When a Nb_{W}-N_{S} pair in tungstenite (WS2) in No. 194 (2H structure with measured lattice constants, Cs-symmetric defect in charge state 0) is calculated with RPBE, the mean distance from N to 2 W neighbours (for the defect's N) is 2.000 Å.